According to r2SCAN+rVV10//rev-vdW-DF2, CH3CH2I(ad) → C2H5(ad) + I(ad) on Cp/Ru(0001) (Cp precoverage 1.9 × 10¹⁴ cm⁻²) (surface cell area 1.59 nm²) (remark: the same calculation in rev-vdW-DF2 missed its lab check on clean surfaces' barriers; the clean surface's cell may differ in width; further bonds break past the saddle) has a ΔE_a,app (covered − clean), with gas-phase reference states of 0.18 eV.

At the RPBE//rev-vdW-DF2 level, N2H4(ads) → NH2NH(ads) + H(ads) on Mo(110) at a C6H6 precoverage of 1.7 nm⁻² (surface cell area 1.75 nm²) (remark: the clean surface's cell may differ in width) shows a ΔE_a,app (covered − clean), with gas-phase reference states of 0.40 eV.